DFT results

compound  system  theory  remark  Hf self-force constant along the softest principal axis [eV/Å²]  middle eigenvalue of the on-site force-constant matrix of Hf [eV/Å²]  maximum principal value of the onsite force-constant tensor Φ_ii of the hafnium atom [eV/Å²]
beta-trisilicon tetranitride  Hf(Si), in the q = -2 charge state  HSE06  its small supercell probably lowers the symmetry  20.3  39.3  39.9